DFT results

Within MACE-MPA-0 (machine-learned potential), orthorhombic V2Ru2Ga (110) (Cmcm) (film thickness 5.9 Å) is found to have an E_surf of 2.47 J m⁻².
tetragonal BaGa3Al (100) (I4mm) (film thickness 6.8 Å) was studied in MACE-MPA-0 (machine-learned potential), where its E_surf equals 0.61 J m⁻².
orthorhombic Ag2SnTe3 (110) (Cmc2_1) (film thickness 20.2 Å) was studied in hybrid DFT (HSE06), where its E_surf equals 0.22 J m⁻².
Within DFT (r2SCAN), orthorhombic La5P4As (001) (Immm) (film thickness 10.6 Å) is found to have an E_surf of 1.30 J m⁻².
Within DFT-PBEsol, trigonal Fe5Ge (11-20) (P-3m1) (film thickness 8.0 Å) is found to have an E_surf of 2.45 J m⁻².
Within hybrid DFT (HSE06), the (100) surface of Lu2Ni2In (P4/mbm) (3.6 Å film) (remark: doubtful: it includes the strain energy of another functional's geometry) is found to have an E_surf of 1.34 J m⁻².
Within hybrid DFT (HSE06), monoclinic V2CuGa (010) (P2_1/m) (film thickness 9.4 Å) (remark: doubtful: it includes the strain energy of another functional's geometry) is found to have an E_surf of 2.07 J m⁻².
The (110) surface of SrV3O8 (C2/m) (14.0 Å film) was studied in DFT-PBEsol, where its E_surf equals 1.01 J m⁻².
tetragonal Pb2OF2 (100) (P4_2/nmc) (film thickness 8.2 Å) was studied in DFT (LDA) (remark: doubtful: it includes the strain energy of another functional's geometry), where its E_surf equals 0.43 J m⁻².
Within DFT-PBEsol, monoclinic Sc3Te4 (001) (C2/m) (film thickness 18.8 Å) is found to have an E_surf of 1.00 J m⁻².
triclinic Mg5Rh4Ga2 (001) (P-1) (film thickness 14.9 Å) was studied in DFT (LDA) (remark: doubtful: it includes the strain energy of another functional's geometry), where its E_surf equals 1.92 J m⁻².
Within hybrid DFT (HSE06), orthorhombic LaGaSe2 (010) (Pmc2_1) (film thickness 11.6 Å) is found to have an E_surf of 0.76 J m⁻².